Simulation summary

[PBE] tetragonal LuBi2O4Cl (P4/mmm), -0.5% biaxial strain parallel to (001): energy relative to the unstrained cell = 0.774 meV/atom, mean in-plane stress, positive in tension = -1.235 GPa